{"formula": "(100) tetragonal Zr₂Ni₂In surface", "sg": "P4/mbm", "case": "10.8 Å film", "xc": "GGA-PBE", "average DOS within approximately ±0.2 eV of the Fermi level [states/eV per atom]": 0.929}
{"formula": "rhombohedral SnSi₃Ge₄", "sg": "R3m", "xc": "DFT-LDA", "average DOS within approximately ±0.4 eV of the Fermi level [states/eV per atom]": 0.084}
{"formula": "rhombohedral AlBNP", "sg": "R3m", "case": "neutral antisite aluminum on the phosphorus sublattice (Al_P), 28-atom cell", "xc": "PBE+D3(BJ)", "remark": "doubtful", "total spin magnetic moment of the cell [Bohr magnetons]": 0.217, "maximum site-projected spin moment [Bohr magnetons]": 0.018}
{"formula": "(110) tetragonal CoPdNi surface", "sg": "I4mm", "case": "9.2 Å film", "xc": "EAM (force field)", "surface energy σ [J m⁻²]": 1.77}
{"formula": "(100) tetragonal Co₂HfSi₂ surface", "sg": "I4/mmm", "case": "5.5 Å film", "xc": "GGA-PBE", "remark": "doubtful: it includes the strain energy of another functional's geometry", "surface energy σ [J m⁻²]": 2.59}
{"formula": "tetragonal silicon disulfide", "sg": "P4₂/nmc", "case": "sheet, 4 layers", "xc": "rSCAN", "ionization potential [eV]": 5.92}
{"formula": "strontianite (strontium carbonate)", "xc": "HSE06@PBE", "calculated energy gap [eV]": 6.52}
{"formula": "(010) orthorhombic strontium magnesium fluoride surface", "sg": "Cmc2₁", "case": "14.7 Å film", "xc": "PBE0@PBE", "ionization potential [eV]": 10.16}
{"formula": "orthorhombic Hf₂ZrTi₂N₅", "sg": "Imm2", "xc": "DFT-LDA", "average DOS within approximately ±0.2 eV of the Fermi level [states/eV per atom]": 0.353}
{"formula": "tetragonal Pb₂MoWO₈", "sg": "I4̄", "xc": "SCAN", "calculated energy gap [eV]": 3.03}
{"formula": "VOBr", "case": "Cl substituting for O in a sheet, 25% Cl", "xc": "r2SCAN meta-GGA", "average DOS within approximately ±0.4 eV of the Fermi level [states/eV per atom]": 0.282, "spin polarization ratio near the Fermi energy [%]": 99.99, "total spin magnetic moment of the cell [Bohr magnetons]": 9, "maximum site-projected spin moment [Bohr magnetons]": 1.861}
{"formula": "Co3Cu", "sg": "Pm-3m", "case": "(111) surface, 6.1 Å film", "xc": "GGA-PBE", "remark": "doubtful", "spin polarization ratio near the Fermi energy [%]": -80.59}
{"formula": "LiAg2", "sg": "P2/m", "case": "(001) surface, 13.5 Å film", "xc": "DFT-LDA", "surface energy σ [J m⁻²]": 0.95}
{"formula": "tetragonal platinum(II) sulfide", "case": "neutral antisite sulfur on the platinum sublattice (S_Pt), under -1% of biaxial strain in the (001) plane, 32-atom cell, Pt-rich", "xc": "SevenNet-l3i5 (machine-learned potential)", "formation energy [eV]": 1.92}
{"formula": "(101̄0) hexagonal dinickel phosphide surface", "case": "10.1 Å film", "xc": "GGA-PBEsol", "average DOS within approximately ±0.2 eV of the Fermi level [states/eV per atom]": 0.559}
{"formula": "3C-germanium carbide", "xc": "GGA-PBE", "density [g/cm³]": 5.756, "mean nearest-neighbour distance [Å]": 1.994, "Ge–neighbour distance averaged over the 4 closest atoms [Å]": 1.994, "C–neighbour distance averaged over the 4 closest atoms [Å]": 1.994}
{"formula": "Sr2Ca2SiGe", "sg": "Pmn21", "case": "(100) surface, 9.8 Å film", "xc": "HSE06@PBE", "electron affinity (EA) [eV]": 2.47}
{"formula": "monoclinic WMo₂S₆", "sg": "Cm", "case": "sheet, 1 layer", "xc": "DFT-LDA", "remark": "doubtful: it includes the strain energy of another functional's geometry", "enthalpy of formation [eV/atom]": -1.03}
{"formula": "theta-alumina", "case": "nitrogen-on-oxygen substitution (N_O) (site 2 of 3), 5.56% N", "xc": "PBE+D4", "calculated largest gap near EF [eV]": 2.619, "calculated E_gap (HOMO-LUMO) [eV]": 1.784, "expt.": "undoped Al2O3 (θ, C2/m): band gap 7.4 eV"}
{"formula": "stumpflite (PtSb)", "case": "(101̄0) facet, 3.7 Å film", "xc": "GGA-PBE", "surface energy σ [J m⁻²]": 0.58}
{"formula": "B20 MnSi", "sg": "P213", "xc": "GGA-PBE", "lattice parameter a [Å]": 4.518, "density [g/cm³]": 5.979, "mean nearest-neighbour distance [Å]": 2.280, "shortest interatomic distance [Å]": 2.280, "expt.": "a = 4.557 Å (cubic), density 5.9 g/cm³ (given as specific gravity)"}
{"formula": "(112̄0) rhombohedral CoPt surface", "sg": "R3̄m", "case": "8.0 Å film", "xc": "DFT-LDA", "mean nearest-neighbour distance [Å]": 2.479, "film thickness measured between the outermost atomic centers [Å]": 6.579, "shortest interatomic distance [Å]": 2.388}
{"formula": "hexagonal In₂SeS", "sg": "P6̄m2", "case": "chlorine-on-selenium substitution (Cl_Se), 1 in 8", "xc": "PBE+D3(BJ)", "remark": "doubtful: the moment doesn't fit the electron count, so bands are partly filled on this k-mesh", "total spin magnetic moment of the cell [Bohr magnetons]": 0.556, "maximum site-projected spin moment [Bohr magnetons]": 0.054}
{"formula": "lautite (CuAsS)", "sg": "Pnma", "case": "(001) surface, 8.0 Å film", "xc": "PET-MAD-S 1.6 (machine-learned potential)", "surface energy σ [J m⁻²]": 1.11}
{"formula": "rhombohedral TiSi₄C₅", "sg": "R3m", "case": "neutral interstitial carbon (Cᵢ), 40-atom cell, from the pure elements", "xc": "PET-MAD-S 1.6 (machine-learned potential)", "formation energy [eV]": 2.08}
{"formula": "(110) tetragonal MgZnO₂ surface", "sg": "P4/mmm", "case": "8.4 Å film", "xc": "DFT-LDA", "electron affinity (EA) [eV]": 3.39}
{"formula": "L12 MnPt₃", "case": "copper-on-manganese substitution (Cu_Mn), 1 in 8", "xc": "GGA-PBE", "substitution energy E_sub [eV]": 0.98}
{"formula": "monoclinic La₃Al₁₁", "sg": "C2/m", "case": "neutral lanthanum vacancy (V_La) (site 2 of 2), 28-atom cell", "xc": "GGA-PBEsol", "average DOS within approximately ±0.4 eV of the Fermi level [states/eV per atom]": 0.369}
{"formula": "(112̄0) hexagonal ZrMoN₂ surface", "sg": "P6̄m2", "case": "7.5 Å film", "xc": "rev-vdW-DF2", "workfunction [eV]": 3.94}
{"formula": "(001) bcc iron surface", "case": "12.5 Å film", "xc": "GGA-PBEsol", "average DOS within approximately ±0.2 eV of the Fermi level [states/eV per atom]": 1.210, "spin polarization ratio near the Fermi energy [%]": 0.11, "maximum site-projected spin moment [Bohr magnetons]": 2.860}
{"formula": "HfZrC2", "sg": "R-3m", "case": "Mo substituting for Zr, under +1% of biaxial strain in the (0001) plane ({111} on the underlying cubic axes), 1 in 8", "xc": "GGA-PBE", "substitution energy E_sub [eV]": 2.01}
{"formula": "(110) zincblende gallium nitride surface", "case": "4.8 Å film", "xc": "PET-OMat-S (machine-learned potential)", "surface energy σ [J m⁻²]": 1.79}